At the DFT-PBEsol level, TiRuBi2O8 in Amm2 shows a volume of 12.9 Å³ per atom.